{"formula": "Be₂CdSe₃", "sg": "Cmc2₁", "case": "(010)-oriented surface", "xc": "r2SCAN+rVV10", "surface energy [J/m^2]": 0.56}